Simulation summary

monoclinic HfO2 (P21/c), Sc on Hf's site next to W on Hf's site, charge 0, spin 1/2, about C1 symmetry, nucleus: O with 1 W at 1.92 Å and 2 Hf at 2.15 to 2.18 Å, 1.92 Å from the atom with the most spin; DD-PBE0 on HSE06 geometries; isotropic ¹⁷O hyperfine coupling a 3.37 MHz; axial ¹⁷O hyperfine coupling b (A∥ = a + 2b) -5.70 MHz; net spin on the atom (in its Voronoi cell) 0.031 electrons
amorphous InGaZnO4 with 6.9 OH per nm², band of the bend of OH bonded to Ga and In (the 4th highest in wavenumber of 4 such; one mode per cell) at the reacting site before the step O-H* + O-AlCl2* → (O)2AlCl* + HCl (earlier: AlCl3 monomer binds at O-H and loses Cl as HCl), 1.2 nm² cell; rev-vdW-DF2 (remark: not checked against measurements; one small patch, and a learned potential made the glass; other bonds also changed, which the equation doesn't show); infrared intensity (per cell, field normal to the surface) 1.9 km/mol
amorphous mixed oxide of indium, gallium and zinc in the atomic proportions 1:3:6, Ga atom (neighbours O at 1.86, 1.86, 1.87 and 1.90 Å; nearest metal Zn at 2.76 Å; 1.98 Å from the defect) at an O vacancy (charge +2; the missing O was bonded to 2 Ga and 1 Zn; nearest metals Ga at 2.0 Å, Zn at 2.5 Å, Zn at 3.1 Å, Ga at 3.2 Å and Zn at 3.4 Å); r²SCAN ΔSCF (remark: not checked against measurements; a learned potential made the glass; includes a lasting rearrangement of the glass; without the cell's charged background, about 0.2 eV higher per unit of positive charge); core-level Ga 2p binding-energy shift (relative to its element's mean in the defect-free film) 0.59 eV
Pd 5-mer on Si(111) with a complete CH3 termination of one CH3 on every top Si atom; r²SCAN+rVV10 (remark: this method missed its lab check; reactions weren't searched for, so a lower one may exist); energy of a form that breaks surface bonds, relative to the lowest intact form -0.76 eV
rhombohedral Sb2Te3 (R-3m), interstitial Si, with the pure elements as reservoirs; HSE06 (remark: an unsure finite-size correction; a lower state may be missing; not checked against measurements); formation energy with Fermi level at valence band top (charge +4) 1.00 eV
amorphous mixed oxide of indium, gallium and zinc in the atomic proportions 1:1:2, O atom (bonded to 2 In and 1 Ga; 3.00 Å from the defect) at an O vacancy (charge 0; the missing O was bonded to 2 In and 2 Zn; nearest metals Zn at 1.6 Å, In at 1.9 Å, In at 2.4 Å, Zn at 2.6 Å and Ga at 3.3 Å); LAK on r²SCAN geometries (remark: such values missed their lab check; a learned potential made the glass); quadrupole coupling C_Q of ¹⁷O 3.98 MHz
monoclinic ZrO2 (P21/c), Ge on Zr's site next to Ta on Zr's site, charge 0, spin 1/2, about C1 symmetry, nucleus: Zr with 7 O at 2.05 to 2.28 Å, 3.65 Å from the atom with the most spin; PBEsol on HSE06 geometries (remark: not checked against measurements; this charge is never the stable one); quadrupole coupling eQVzz/h of ⁹¹Zr -19.8 MHz
amorphous SiO2 with 4.1 OH/nm², band of the C-C stretch of CH3 bonded to C (mixed with the N-C stretch of CH3 bonded to N; the higher in wavenumber of 2 such; one mode per cell) at the reacting site before the step O-H* + O-Hf(NEtMe)3* → (O)2Hf(NEtMe)2* + HNEtMe (earlier: Hf(NEtMe)4 binds at O-H and loses NEtMe as HNEtMe), computational cell 1.5 nm² in area; GGA-PBEsol (remark: not checked against measurements; one small patch, and a learned potential made the glass; rough, from few k-points); infrared intensity (per cell, summed over both in-plane directions) 12 km/mol
conversion of [SiF3(SiH2BH3)]⁻ and CH3C(O)OOH to [SiF3(OSiH2BH3)]⁻ and CH3COOH in water, un-ionized molecules at 1 M in pure water, without explicit solvation; r²SCAN-D4/SMD//B3LYP-D4 (remark: checked against only a few measurements); Gibbs energy of reaction at 25 °C -512.0 kJ/mol
reaction Ni(iPr-amd)2(g) → Ni(s) + 2 CH3CH(CH3)NCHCH3(g) + 2 C2H2(g) + 2 HCN(g) + 3 H2(g), iPr-amd: N,N'-diisopropylacetamidinate; rev-vdW-DF2 (remark: this method missed its lab check, putting depositions too far uphill); electronic reaction energy 9.48 eV; reaction free energy with each gas at 1 bar (200 °C) 2.37 eV; reaction free energy with each gas at 1 bar (300 °C) 1.13 eV; reaction free energy with each gas at 1 bar (400 °C) -0.12 eV
beta-Ga2O3 (C2/m), Zn on Ga's site, on the Ga site with 4 O neighbours at a mean 1.84 Å, net spin 1 μB at charge 0 and 0 μB at charge -1, in a metastable form at charge -1; DD-r²SCAN (remark: such barriers missed their lab check, and real ones can be far lower); classical capture barrier from the configuration-coordinate curves (electron capture at charge 0) 0.89 eV; Marcus capture barrier (electron capture at charge 0) 1.07 eV
gaseous Si(OMe)3(dmae), name: (2-dimethylaminoethoxy)trimethoxysilane; binary-encounter-Bethe (BEB) theory on Hartree-Fock orbitals with an ωB97M-V threshold (remark: not checked against measurements); electron energy at the peak of the ionization cross section 84 eV
one Re atom on free-standing monolayer h-BN with a 21.8° tilt boundary of pentagons and heptagons, with N-N bonds, where it lands from above, in a periodic sheet of 96 atoms; r²SCAN+rVV10 (remark: the cell has a second, opposite boundary); highest filled level relative to the vacuum (on the atom's side) -4.65 eV; lowest empty level relative to the vacuum (on the atom's side) -2.79 eV
ordered In0.75Al0.25As (P-43m, no. 215), Bi-on-Al substitution, ordered alloy; HSE06; distance from the Bi atom to its nearest neighbour, As (charge +2) 2.70 Å; displacement of the Bi atom from the lattice site (charge +2) 0.00 Å; distance from the Bi atom to its nearest neighbour, As (charge 0) 2.81 Å; displacement of the Bi atom from the lattice site (charge 0) 0.01 Å
bare Cu(100), ordered monolayer of the carboxylic acid C13H10O2 (R-COOH → RCOO* + ½ H2, R = biphenyl-4-yl), 5.26 molecules per nm², 2 per cell; r²SCAN+rVV10 on rev-vdW-DF2 geometries (remark: not checked against measurements); reaction energy per molecule (from the uncoated surface and the gas, negative if favourable) -1.85 eV; work function of the uncoated surface 4.66 eV
C (Fd-3m), Mg on C's site next to N on C's site, charge -1, atom: C with 3 C at 1.48 Å and 1 Mg at 1.83 Å, 1.8 Å from the defect; r²SCAN ΔSCF (remark: such values missed their lab check; one k-point can split like atoms by about 0.3 eV); core-level C 1s binding-energy shift (relative to the perfect crystal) -3.94 eV; initial-state part of the C 1s shift (relative to the perfect crystal) -4.06 eV; final-state (screening) part of the C 1s shift (relative to the perfect crystal) 0.12 eV
Co (P63/mmc), (4-1-30) surface, unreconstructed, terrace ending in a close pair of planes, vicinal to (10-10), lowest-energy edge termination in PBEsol, whose least coordinated atom is Co with 7 neighbours; RPBE on rescaled PBEsol geometries (remark: not checked against measurements); work function 4.3 eV; vs experiment: Co (phase not stated): work function = 5 eV (clean surface in vacuum)
Be at the Σ9 symmetric tilt boundary with GB plane (114) and tilt axis [1-10] in bcc Mo, 0.84 nm² per solute atom; GGA-PBEsol (remark: only its sign in r2SCAN was checked against measurements); Rice-Wang change in the work of separation per solute atom (negative if embrittling) (solute at its most stable site on either fracture surface) -0.28 eV
4H-carborundum (P63mc, no. 186), Cl-on-C substitution complexed with a vanadium-on-Si substitution, on the hexagonal C and hexagonal Si sites, magnetic moment 2 μB in the 0 charge state and 3 μB in the -1 state, metastable configuration at charge 0; DD-r²SCAN + one-dimensional multiphonon theory with HSE06 coupling (remark: the spin is unsure; depends on the cell's size; from an extrapolated curve; such values missed their lab check badly, and real capture can be far faster); direct multiphonon capture cross-section at 300 K (electron capture at charge 0) 2.2e-14 cm²
TiO2 in non-crystalline form, one triplet O2 molecule; transition-state theory on rev-vdW-DF2 on r²SCAN+rVV10 geometries (remark: not checked against measurements; a learned potential made the glass; the search can miss sites where the gas takes an electron or reacts; uncertain by an order of magnitude or more; a real film may be far more permeable; in some cells what the saddle joins is unconfirmed, or the gas is partly an ion, which semilocal DFT favours, or some of the gas's spin passes to the glass, or the barrier is only a lower bound for its path, or a lower path may be missing, or the top is approximate, as no saddle converged); log10 of the permeability in mol/(m s Pa) (dilute gas, 25 °C, median over 5 cells) -69.6; log10 of the permeability in mol/(m s Pa) (dilute gas, 200 °C, median over 5 cells) -49.6; log10 of the permeability in mol/(m s Pa) (dilute gas, 400 °C, median over 5 cells) -39.5
In2O3 (cubic, Ia-3) with a substitutional Ta content of 4.8×10²⁰/cm³ (1.56% of In lattice sites), ordered array of neutral impurities, 6 nearest-neighbor O, pure host's r2SCAN lattice, local symmetry 2, spin-orbit coupling neglected; TASK on r²SCAN geometries (remark: not checked against measurements; another form is close in energy, and other methods may prefer it); Fermi level above the conduction band edge (undoped host with as many electrons in jellium) 1.119 eV
B3-type Al0.75Sc0.25N with cation-site occupancies of 2.08% Mg and 2.08% Zr, zero stress, one Al34Sc12ZrMgN48 special quasirandom structure (SQS); HSE06 on r²SCAN+rVV10 geometries (remark: this method missed its lab check); computed band gap (counting any defect levels) 3.8 eV
clean Ru(0001), one impact of a neutral 15 eV Ar atom, normally incident, aimed 0.77 Å from a top-layer Ru atom and 1.30 Å from one 2.0 Å deep, substrate temperature 0 K, depths relative to the highest substrate atom, negative above it; r²SCAN molecular dynamics (remark: one trajectory, not a mean); kinetic energy of the slab (at 1.3 fs) 0.00 eV; kinetic energy of the slab (at 8.9 fs) 0.00 eV; kinetic energy of the slab (at 16.6 fs) 0.00 eV; kinetic energy of the slab (at 24.3 fs) 0.01 eV; kinetic energy of the slab (at 35.2 fs) 1.50 eV; kinetic energy of the slab (at 52.2 fs) 4.70 eV
the reaction Ir(acac)3* → Ir(acac)2* + acac* on Ir(111) precovered with 15.5 Zn per nm², 1.61 nm² cell, acac: acetylacetonate; RPBE//rev-vdW-DF2 (remark: the clean surface was searched harder than the layer; it binds differently on the clean surface; the clean surface's value is doubtful); energy of the transition state less that on the clean surface, both relative to the gas 0.96 eV
Pd2Si (P-62m), In migration by the vacancy mechanism, on Pd's site, paired with a vacancy of Pd; PBEsol on r²SCAN geometries (remark: the same calculation in r2SCAN missed its lab check); activation energy of diffusion at a fixed vacancy concentration 1.18 eV
SiO2/GaN (polar faces), Ga atom (bonded to 3 N at 1.98 to 2.02 Å; 3.0 Å from the defect's centre; 0.6 Å into the GaN from the interface at the Ga face (0001) of GaN) at an O vacancy with added F (charge 0; spin moment 1 μB; 1.0 Å into the amorphous SiO2 from the interface at the Ga face (0001) of GaN) in a stack; r²SCAN ΔSCF on HSE06 geometries (remark: atoms' shifts narrowly missed their lab check; one small model of the interface; the mean of any spin-split line); core-level Ga 2p binding-energy shift (relative to the mean line inside the GaN without the defect) -0.24 eV
zinc-blende Si0.5Ge0.5 (F-43m, no. 216), Ag-on-Si substitution, an ordered alloy, charge 0, spin 1/2, about Cs symmetry, nucleus: Ge with 3 Si at 2.36 to 2.38 Å and 1 Ag at 2.47 Å, 4.09 Å from the atom with the most spin; HSE06 (remark: not the lowest state that a search found; not HSE06's ground state; may be spin-contaminated; sensitive to the k-mesh; rough, as it's sensitive to the k-mesh; the isotropic part lacks core polarization); isotropic ⁷³Ge hyperfine coupling a -36.7 MHz; axial ⁷³Ge hyperfine coupling b (A∥ = a + 2b) -8.12 MHz
stibnite (antimony(III) sulfide), Ag interstitial defect; r²SCAN+rVV10 with HSE06 band edges (remark: a lower state may be missing); zero phonon line (hole capture at charge -1) 1.12 eV; relaxation energy (hole capture at charge -1) 0.35 eV; mean phonon energy (hole capture at charge -1) 20 meV; lower bound on the Huang Rhys factor (hole capture at charge -1) 17.3; classical barrier to nonradiative capture (hole capture at charge -1) 0.41 eV; emission width at 300 K (hole capture at charge -1) 0.33 eV
As diffusion in bulk Rh; RPBE (remark: the same calculation in r2SCAN missed its lab check); energy of the substitutional As above the most stable state of As there 0.00 eV; energy of the pair of substitutional As and a vacancy on Rh sites above the most stable state of As there 1.34 eV
protonolysis reaction WF6(g) + CH3CH2OH(g) → W(CH3CH2O)F5(g) + HF(g); ωB97M-V//ωB97X-D3(BJ) (remark: this method missed its lab check on activation energies); activation enthalpy at 298 K (from separated reactants, singlet path) 50.0 kJ/mol
InP (indium(III) phosphide), C–P defect pair (C_{P}–P_{In}), charge -1, C3v symmetry, local vibrational mode: the 6th highest of 6, mostly of atoms other than the defect's C and P, 2-fold degenerate, in a phonon gap; r²SCAN; share of the mode's kinetic energy (on a nearby In, the 3rd highest in share of 7 such) 0.06; share of the mode's kinetic energy (on a nearby In, the 4th highest in share of 7 such) 0.04; share of the mode's kinetic energy (on a nearby In, the 5th highest in share of 7 such) 0.04; share of the mode's kinetic energy (on a nearby In, the 6th highest in share of 7 such) 0.04; share of the mode's kinetic energy (on a nearby In, the 7th highest in share of 7 such) 0.04
reaction RuCl2(CO)3* → RuCl2(CO)2* + CO* on Ru/Si-terminated CsCl-type RuSi(110) precovered with 6.2 CH3 per nm², slab area 0.97 × 10⁻¹⁴ cm² per cell; rev-vdW-DF2 (remark: this method missed its lab check on clean surfaces' barriers; the surface itself rearranges; the layer rearranges into a higher form than its reference, and a lower one may exist; an adsorbed state may be short-lived); activation barrier from the adsorbed reactant 0.65 eV